* MoW2Ta3 (space group No. 65): DFT-r2SCAN mean distance from Ta to its 8 nearest neighbours 2.809 Å
* TaTiMo10 (space group P-1): DFT-r2SCAN mean distance from Ta to its 8 nearest neighbours 2.757 Å